r2SCAN gives monoclinic KCe2PaO6(O2) (space group P2/m) a distance to the next valence band of 0.69 eV.
HSE06 gives BaZnO2 (space group Pnma) a theoretical band gap of 3.93 eV.
r2SCAN gives tetragonal RhPdZn2 (space group P4/mmm) a mean Bader charge (Rh) of -0.52 e, a mean Bader charge (Pd) of -0.43 e and a mean Bader charge (Zn) of 0.47 e.
r2SCAN gives monoclinic Y2Pd5Au5 (space group C2/m) a mean Bader charge (Y) of 1.80 e, a mean Bader charge (Pd) of -0.24 e and a mean Bader charge (Au) of -0.48 e.
r2SCAN predicts that monoclinic CdReO4Br (space group C2/m) has an electron density of states mass of 6.3 m_e, an effective density of conduction states at 300 K of 4e+20 per cm³, a distance to the next conduction band of 0.11 eV, a hole mass of 3.6 m_e, a hole density of states mass of 5.5 m_e and an effective density of valence states at 300 K of 3.2e+20 per cm³.
r2SCAN predicts that HoRu2P2 (space group I4/mmm) has a resistivity times mean free path along worst axis of 19.7 ×10⁻¹⁶ Ω m².
r2SCAN predicts that Y3Sc7 (space group C2/m) has an elastic constant (C11) of 94.5 GPa, an elastic constant (C12) of 30.5 GPa, an elastic constant (C13) of 18.1 GPa, an elastic constant (C22) of 76.3 GPa, an elastic constant (C23) of 36.0 GPa and an elastic constant (C33) of 91.9 GPa.
r2SCAN gives orthorhombic ZrPtIn2 (space group Cmcm) a field gradient Vzz (Zr) of 6.89 ×10²¹ V/m², a field gradient's asymmetry (Zr) of 0.55, a quadrupole coupling size (Zr) of 29.3 MHz, a highest NQR line (Zr) of 8.35 MHz, a field gradient Vzz (In) of 7.13 ×10²¹ V/m² and a field gradient's asymmetry (In) of 0.22.
HSE06 predicts that Ba2AuP2 (space group C2/m) has a theoretical band gap of 0.20 eV.
r2SCAN gives cubic CaLa3Fe (space group Pm-3m) a permittivity at 633 nm (ε1) of -4.9 and a permittivity at 633 nm (ε2) of 20.
r2SCAN predicts that tetragonal Y2Ni3RuP4 (space group P-4m2) has a mean Bader basin volume (Y) of 13.9 Å³, a mean Bader basin volume (Ni) of 11.9 Å³, a mean Bader basin volume (Ru) of 16.7 Å³ and a mean Bader basin volume (P) of 16.3 Å³.
r2SCAN predicts that cubic ScHfPtCu (space group F-43m) has a unscreened plasma energy of free electrons of 3.90 eV, a lowest plasmon of 12.92 eV, a plasmonic quality −ε1/ε2 at 633 nm of 0.58, a sunlight absorbed by an opaque piece of 42 %, a daylight through a 10 nm film of 55 % and a mean interband ε2 from 800 to 2500 nm of 38.
r2SCAN+rVV10 shifted to the HSE06 gap predicts that monoclinic Na2O2·8H2O (space group C2/c) has an onset of direct absorption at 1 per μm of 5.75 eV, a theoretical onset above band gap of 0.14 eV, an onset of direct absorption at 10 per μm of 7.94 eV, a direct absorption at 589 nm of 0.00 per μm and an efficiency of an ideal solar cell 0.5 μm thick by direct absorption of 0.0 %.
r2SCAN predicts that L11 NiCu has a unscreened plasma energy of free electrons of 5.71 eV, a least unscreened plasma energy over polarisations of 5.39 eV, a plasmonic quality −ε1/ε2 at 633 nm of 0.53, a sunlight absorbed by an opaque piece of 32 %, a daylight through a 10 nm film of 24 % and a width of hyperbolic range of 0.00 eV.
r2SCAN gives hexagonal ordered Zr0.5Ti0.5Sb0.5P0.5 (space group P63mc) a shear modulus of 74.7 GPa, a Young's modulus of 186 GPa, a Poisson ratio of 0.24, a density of 6.17 g/cm³, a hydrostatic bulk modulus of 120 GPa and a universal anisotropy index of 0.63.
r2SCAN shifted to the HSE06 gap gives monoclinic NaGaUO5 (space group C2/c) an onset of direct absorption at 1 per μm of 4.35 eV, a theoretical onset above band gap of 0.48 eV, an onset of direct absorption at 10 per μm of 4.66 eV, a direct absorption at 589 nm of 0.00 per μm and an efficiency of an ideal solar cell 0.5 μm thick by direct absorption of 0.0 %.
r2SCAN predicts that MgAl2B6 (space group P6/mmm) has a bulk modulus of 187 GPa.
r2SCAN+U predicts that rhombohedral Lu2NiGeO6 (space group R-3) has a mean electron effective mass of 4.00 electron masses.
r2SCAN gives orthorhombic Ag2AuZn3 (space group Fmmm) a theoretical band gap with spin-orbit coupling of 0.00 eV.
r2SCAN gives tetragonal IrPdZnAl (space group P4mm) an interband ε2 (3 eV) of 9.7 and an interband ε2 (5 eV) of 6.6.
r2SCAN+rVV10 shifted to the HSE06 gap predicts that triclinic C11H16N4O (space group P-1) has a refractive index at 589 nm (at 31° from c) of 1.56, a refractive index at 589 nm (at 13° from a) of 1.81 and a refractive index at 589 nm (at 43° from b) of 1.94.
r2SCAN+rVV10 predicts that SrPb5Se6 (space group C2/m) has a field gradient Vzz (Sr) of -0.073 ×10²¹ V/m², a field gradient's asymmetry (Sr) of 0.56, a quadrupole coupling size (Sr) of 0.536 MHz and a highest NQR line (Sr) of 0.087 MHz.
r2SCAN+rVV10 gives PdSbSe4 (space group C2/m) an elastic constant (C46) of -0.3 GPa.
r2SCAN gives LaScMgSn2 (space group I-4m2) a mean Bader charge (La) of 1.45 e, a mean Bader charge (Sc) of 1.35 e, a mean Bader charge (Mg) of 1.44 e and a mean Bader charge (Sn) of -2.12 e.